Simulation summary

monoclinic HfO2 in P21/c, interstitial B, net spin 0 μB at charge +3 and 1 μB at charge +2, in a metastable form at charge +3 by DD-r2SCAN (remark: one charge is never the lowest (negative U); such values missed their lab check) => vertical photoionization energy (electron release from charge +2) 4.21 eV